Computed values

At the r2SCAN+D4 level, Hg9Al2Ge4F24 [P-3] shows a total magnetic moment per atom of 0.00 μ_B/atom.
At the r2SCANh level, Mg2Ti3O8 [C2/m] shows a total magnetic moment per atom of 0.00 μ_B/atom.
At the rev-vdW-DF2 level, AgTe5 [Cmcm, #63] shows a total magnetic moment per atom of 0.00 μ_B/atom.
At the DFT (r2SCAN) level, In6HfS8 [Fm-3m] shows a total magnetic moment per atom of 0.00 μ_B/atom.